ZrCu2Ga in Fm-3m, -2.25% uniaxial strain along [111], other dimensions held by HISS+SOC → theoretical band gap 0.00 eV
Au3Al2 in I4/mmm by r²SCAN-L → density of states within about 0.2 eV of the Fermi level 0.267 states/eV per atom
MgSnTe2 in R-3m, at 1 GPa by rSCAN → theoretical band gap 0.00 eV
Zr6Zn2P in P-62m by PET-MAD-S 1.6 (machine-learned potential) → shear modulus (Hill average) 31.22 GPa, Young's modulus (Hill average) 85.04 GPa, elastic constant C11 140.3 GPa, elastic constant C12 71.42 GPa, elastic constant C13 94.81 GPa, elastic constant C33 119.9 GPa
ordered ZnS0.25Se0.75 in P-4m2 by PET-OMAD-S (machine-learned potential) (remark: without LO-TO splitting) → highest zone-center phonon 295 cm-1
K2InF5 in P4/mmm by LDA → theoretical band gap 4.64 eV
TiNi2 in Fd-3m by PET-OMAD-S (machine-learned potential) → volume 12.1 Å³/atom
SrHgF4 in P4/mmm by PBEsol (remark: doubtful: the cell and its end members may not have kept one structure) → energy of mixing from SrF2 and HgF2 in the Fm-3m structure 9.085 meV/atom
Hf4AuC2P in P-6m2 by HSE06 → volume 15.8 Å³/atom
Sn3S2Se4 in Cm, +1.5% biaxial strain in the (001) plane, other dimensions held by r²SCAN+D3(BJ) → theoretical band gap 1.08 eV
ZrRuRhGa in F-43m, +2.25% shear strain between [110] and [001] by SevenNet-l3i5 (machine-learned potential) → energy relative to the unstrained cell 1.274 meV/atom, shear stress 1.151 GPa
hexagonal NbSi2 by MS-PBEl → density of states within about 0.2 eV of the Fermi level 0.371 states/eV per atom